DFT results

With r2SCAN shifted to the HSE06 gap, we obtain for NbCr₃Na₂Se₈ (space group P2/m, #10) an index of refraction at 589 nm along a principal axis tilted 13° from a of 2.94, a refractive index at 589 nm at 12° to the c axis of 2.89 and an index of refraction for b-polarized light (589 nm) of 3.11.
Calculations on BaCu2SnS4 (space group P3121) with r2SCAN+SOC yield a valence-band spin splitting of 33 meV, an α (VB spin splitting) of 0.33 eV Å and a conduction-band spin splitting of 0.00 meV.
Calculations on C₁₃H₁₅ClN₂O₆ (space group P2₁, #4) with HSE06 yield a computed min. direct gap of 2.97 eV and a computed band gap in the presence of spin-orbit coupling of 2.97 eV.
Calculations on Al₂GaZn₈ (space group C2/m, #12) with r2SCAN yield a formation energy of 0.05 eV atom⁻¹.
With r2SCAN, we obtain for Ga₃AuCa₃Ge₂ (space group P-62m, #189) a 4s orbital population per Ge atom (occupied states) of 1.5, a normalized first moment of the occupied Ge 4s projected density of states about E_F of -8.44 eV, a 4p orbital population per Ge atom (occupied states) of 3.5 and a normalized first moment of the occupied Ge 4p projected density of states about E_F of -2.33 eV.
Calculations on Nb₂Ti₂Y₄O₁₅ (space group Imm2, #44) with r2SCAN yield a formation energy of -3.49 eV atom⁻¹.
Calculations on SnScO₂F (space group P4mm, #99) with r2SCAN shifted to the HSE06 gap yield a direct absorption onset at α = 1 μm⁻¹ of 3.61 eV, a computed absorption threshold measured from the band-gap energy of 0.61 eV, a direct absorption onset at α = 10 μm⁻¹ of 4.33 eV, a direct absorption coefficient at 589 nm of 0.00 per μm and a η_max of an ideal 0.5 μm thick solar cell (direct transitions only) of 0.7 %.
Calculations on Co₂Nb₂Ti₃ (space group C2/m, #12) with r2SCAN yield a DOS(E_F) of 0.61 per eV per atom.